Simulation summary

G0W0 with spin-orbit coupling predicts that orthorhombic AlBiS3 (space group Ama2, No. 40) has a calculated bandgap energy of 2.45 eV.
r²SCAN predicts that tetragonal Ba2O6PaSc (space group I4/m, No. 87) has a calculated bandgap energy of 3.78 eV.
HSE predicts that tetragonal XeCl2 (xenon(II) chloride) (space group I4/mmm, No. 139) has a calculated bandgap energy of 4.33 eV.
r²SCAN predicts that tetragonal Cd2Pd (space group P4/mmm, No. 123) has a calculated bandgap energy of 0.00 eV.
HSE predicts that monoclinic BiGaNa4O6 (space group C2, No. 5) has a calculated bandgap energy of 3.33 eV.
r²SCAN predicts that trigonal Al6LiPd3 (space group P-3m1, No. 164) has a calculated bandgap energy of 0.00 eV.
r²SCAN+rVV10 gives trigonal ScSe2Tl (space group P-3m1, No. 164) a calculated bandgap energy of 0.07 eV.
r²SCAN predicts that cubic N4NbZr3 (space group Pm-3m, No. 221) has a calculated bandgap energy of 0.00 eV.